Computed values

We ran r2SCAN on tetragonal MnFe2Ni (space group I4/mmm, no. 139) (under biaxial strain of -1% in the (001) plane) (remark: doubtful: it relaxed to a cell whose proportions differ from the given one's by over 8%) and found that its magnetic moment is 2.4 μB/atom.
When rhombohedral PbZnSe2 (space group R3m, no. 160) is calculated with LDA (remark: without LO-TO splitting), the highest zone-center phonon is 216 cm-1.